Simulation summary

Within r²SCAN, Cu₃Ag₅S₄ in R3̄m, No. 166 is found to have a net spin moment of 0.00 μ_B/atom.